Computed values

According to HSE06 + SOC, the InxGa1−xSb (x = 0.0625)/AlxGa1−xSb (x = 0.25) interface (substrate: GaSb(001)) has a conduction band discontinuity ΔEc (positive if higher in Al0.25Ga0.75Sb) of 0.247 eV, a valence band discontinuity ΔEv (positive if higher in In0.0625Ga0.9375Sb) of 0.134 eV, a computed Eg(In0.0625Ga0.9375Sb) of 0.499 eV and a computed Eg(Al0.25Ga0.75Sb) of 0.880 eV.